Simulation summary

Crystal & System & Theory & Remark & E$_{seg}$ at the most stable site (reference: most stable site in bulk Rh, negative = bound) [eV] \\
\hline
Si at the Σ11 [1-10] symmetric tilt grain boundary with (113) boundary plane in fcc Rh & 1.19 solutes per nm² of boundary & r2SCAN meta-GGA & this method missed its lab check & -0.30 \\